Computed values

Formula	Symmetry	Theory	R2SCAN gap without the coupling [eV]
Li2Ba4Cd3P6	Cmcm, no. 63	r²SCAN	0.77
C12H8AgN3O5	P-1, no. 2	r²SCAN	1.09
β-AgVO3	C2/m, no. 12	r²SCAN	2.16
CaV2TeO8	C2/m	r²SCAN	1.87
C15H13ClO5	P-1, no. 2	r²SCAN	2.54
NaScV2O7	C2	r²SCAN	3.54
C5H5N3O	P21/c, no. 14	r²SCAN	3.03
Cu10Hg3Zn2Sn5S20	C2, no. 5	r²SCAN	0.12